Formula & Case & Theory & Y 5s share of the extra electron's orbital in the relaxed anion [%] & Y 4d share of the extra electron's orbital in the relaxed anion [%] & Share of the extra electron's orbital in the relaxed anion that lies outside the free atoms' occupied shells [%] & Root-mean-square radius of the extra electron's orbital in the relaxed anion [Å] \\
\hline
gaseous YCl3(OH2) & name: aquatrichloroyttrium & ωB97M-V//ωB97X-D3(BJ) & 39 & 36 & 21 & 2.2 \\
gaseous Y(tBu)Cl2 & name: (tert-butyl)dichloroyttrium & ωB97M-V//ωB97X-D3(BJ) & 41 & 30 & 23 & 2.3 \\
gaseous YH(OMe)2 & name: hydridodimethoxoyttrium & ωB97M-V//ωB97X-D3(BJ) & 37 & 20 & 38 & 2.8 \\